Calculated properties

Formula & Space group & Case & Method & Remark & Result \\
\hline
PdPtSe2S2 & - & two-dimensional (2D) nanosheet, uniaxial strain of +1.5% parallel to the shortest primitive vector, no Poisson relaxation & PBE & - & E_strain 1.713 meV/atom; uniaxial stress (tension positive) 0.788 N/m \\
ordered ZnS0.5Se0.5 & #115 & +2.25% equibiaxial strain in (001) & PET-OMat-S (machine-learned potential) & - & E_strain 5.531 meV/atom; ⟨σ∥⟩ (tension positive) 1.748 GPa \\
ZrSe2 & #164 & +2% strain along the [1-100] axis, no transverse cell relaxation & GFN1-xTB (tight binding) & doubtful: it relaxed to a cell whose proportions differ from the given one's by over 8% & E_strain 2.675 meV/atom; uniaxial stress σ (positive in tension) 1.721 GPa \\
ordered Hg0.5Cd0.5Se0.5Te0.5 & #25 & ε_biax = -4.5% in the (010) plane, all other strains zero & Stillinger-Weber (force field) & - & E_strain 45.28 meV/atom; ⟨σ∥⟩ (tension positive) -5.631 GPa \\
AuGaTe2 & P4/nmm & +1.5% biaxial strain in the (001) plane & PBE & doubtful & E_strain 4.711 meV/atom \\
ordered In0.75Ga0.25N & #156 & uniaxial strain ε = +1.6% along [0001] & LAK & - & E_strain 2.411 meV/atom; uniaxial stress σ (positive in tension) 3.681 GPa \\
In2Ga3AsN4 & P1 & +0.8% uniaxial strain along [001] & PBEsol & - & E_strain 0.515 meV/atom; uniaxial stress σ (positive in tension) 1.393 GPa \\
SiGe & Pmma & -3% biaxial strain in the (100) plane & Tersoff (force field) & - & E_strain 23.65 meV/atom; ⟨σ∥⟩ (tension positive) -6.181 GPa \\
ordered Cd0.875Zn0.125S0.5Te0.5 & #160 & uniaxial strain ε = +3% along [0001] & Stillinger-Weber (force field) & - & E_strain 6.019 meV/atom; uniaxial stress σ (positive in tension) 2.276 GPa \\
GeHf2O6 & #21 & +0.5% equibiaxial strain in (100) & PBE & - & E_strain 0.248 meV/atom; ⟨σ∥⟩ (tension positive) 0.406 GPa \\
ordered Mg0.75Zn0.25O & #221 & uniaxial strain ε = -1.5% along [111] & PBE & - & E_strain 2.133 meV/atom; uniaxial stress σ (positive in tension) -4.426 GPa \\
hexagonal CdTe & - & -1% equibiaxial strain in (11-20) & bond-order (force field) & - & E_strain 1.336 meV/atom; ⟨σ∥⟩ (tension positive) -0.624 GPa \\
vacancy-ordered double perovskite SnCs2I6 & - & ε_biax = -3% in the (001) plane, all other strains zero & PBEsol & - & E_strain 7.008 meV/atom; ⟨σ∥⟩ (tension positive) -0.984 GPa \\
CuAu-type InCuSe2 & - & +3% strain along the [001] axis, no transverse cell relaxation & optB88-vdW & - & E_strain 4.639 meV/atom; uniaxial stress σ (positive in tension) 1.849 GPa \\
rutile PbO2 & - & uniaxial strain ε = +0.8% along [110] & PET-OMat-S (machine-learned potential) & - & E_strain 0.488 meV/atom; uniaxial stress σ (positive in tension) 1.326 GPa \\
Sc2Ge2Te5 & #164 & uniaxial strain ε = +2% along [1-100] & rev-vdW-DF2 & - & E_strain 2.237 meV/atom; uniaxial stress σ (positive in tension) 1.285 GPa \\
Se & #51 & +1.5% equibiaxial strain in (001) & r²SCAN+D3(BJ) & doubtful & E_strain 5.130 meV/atom \\
ordered In0.75Ga0.25P0.25As0.75 & #160 & uniaxial strain ε = -3% along [11-20] & PET-OMAD-S+D3(BJ) (machine-learned potential) & - & E_strain 5.640 meV/atom; uniaxial stress σ (positive in tension) -2.339 GPa \\
Al3As2Sb & #44 & [100], [001] shear strain component = +3.38% & PET-MAD-S 1.6 (machine-learned potential) & - & E_strain 4.429 meV/atom; shear stress τ 1.628 GPa \\
ordered In1.5Ga0.5O3 & #146 & +3% equibiaxial strain in (0001) & PBE & doubtful & E_strain 20.96 meV/atom \\
Al3NSb2 & #156 & -1.2% equibiaxial strain in (0001) & MACE-MPA-0 (machine-learned potential) & doubtful: it relaxed to a cell whose proportions differ from the given one's by over 8% & E_strain 0.357 meV/atom; ⟨σ∥⟩ (tension positive) -0.175 GPa \\
w-BN & P63mc & +1% biaxial strain in the (0001) plane & r2SCAN & - & E_strain 3.960 meV/atom; ⟨σ∥⟩ (tension positive) 10.53 GPa \\
TaMoCo6 & P-6m2 & -0.75% biaxial strain in the (0001) plane & EAM (force field) & - & E_strain 1.555 meV/atom; ⟨σ∥⟩ (tension positive) -2.805 GPa \\
TaWTe4 & - & two-dimensional (2D) nanosheet, both in-plane lattice constants changed by -1.5% & PBE & doubtful & E_strain 6.577 meV/atom \\